Simulation summary

## Na3RuF7 (Cm)
TASK results
net spin moment: 0.18 Bohr magnetons per atom

## Co4Pt3Mn2 (C2/m)
hybrid DFT (HSE06) results
net spin moment: 1.86 Bohr magnetons per atom

## IrTl2PO8 (Cmmm)
LAK results
net spin moment: 0.15 Bohr magnetons per atom

## Zr4CrN5 (R-3m), +3.6% strain along [0001], no Poisson relaxation
DFT (r2SCAN) results
net spin moment: 0.22 Bohr magnetons per atom